DFT results

crystal; space group; system; functional; result
Cu3 Ti5; P4/mmm, No. 123; -; PBEsol; "near-Fermi-level density of states (DOS, window half-width ≈ 0.2 eV) 0.808 states/eV per atom; Voigt–Reuss–Hill shear modulus 51.96 GPa; E_Hill 138.4 GPa; elastic tensor component C11 197.9 GPa; elastic tensor component C12 83.90 GPa; elastic tensor component C13 126.4 GPa"
As1 Pb1 Sr1; Cmcm, No. 63; -; HSE06; near-Fermi-level density of states (DOS, window half-width ≈ 0.2 eV) 0.311 states/eV per atom
Ag1 Ba1 Cd1 Ge2; I-4m2, No. 119; -; HSE06; near-Fermi-level density of states (DOS, window half-width ≈ 0.2 eV) 0.222 states/eV per atom
Ag1 Ga2 Mo1; P4/mmm, No. 123; -; SCAN; near-Fermi-level density of states (DOS, window half-width ≈ 0.2 eV) 0.468 states/eV per atom
Cu2 P2 Zr1; P-3m1, No. 164; -; vdW-DF3-opt2; near-Fermi-level density of states (DOS, window half-width ≈ 0.2 eV) 0.147 states/eV per atom
Y2Cu3Zn; R-3m; -; PBEsol; "near-Fermi-level density of states (DOS, window half-width ≈ 0.2 eV) 0.704 states/eV per atom; Voigt–Reuss–Hill shear modulus 39.37 GPa; E_Hill 103.4 GPa; elastic tensor component C11 150.1 GPa; elastic tensor component C12 58.76 GPa; elastic tensor component C13 66.81 GPa"
Hg1 Pt1 W1; P4/nmm, No. 129; in the WPtAg lattice; WC; near-Fermi-level density of states (DOS, window half-width ≈ 0.2 eV) 0.484 states/eV per atom
Cr1 Mn1 Nb2; Fm-3m, No. 225; -2% [001] uniaxial strain; HISS; "near-Fermi-level density of states (DOS, window half-width ≈ 0.2 eV) 0.480 states/eV per atom; average Fermi velocity 6.090 10⁵ m/s; strain energy Es 8.001 meV atom⁻¹; applied uniaxial stress (σ > 0 for tension) -8.778 GPa"